First-principles data

| Formula | Symmetry | Case | Method | Remark | Isotropic hyperfine parameter a for ¹¹B [MHz] | Dipolar hyperfine coupling T of ¹¹B (A∥ = a_iso + 2T) [MHz] | ¹¹B quadrupolar coupling constant C_Q [MHz] | Voronoi atomic spin population ρ [electrons] |
|---|---|---|---|---|---|---|---|---|
| cubic boron nitride | F4̄3m | O_N–S_N center, charge +1, spin 1/2, about Cs symmetry, nucleus: B with 4 N at 1.55 to 1.58 Å, 2.3 Å from the atom with the most spin, mean of 2 alike | PBEsol on HSE06 geometries | this charge is never the stable one | 10.8 | -0.88 | -0.38 | 0.022 |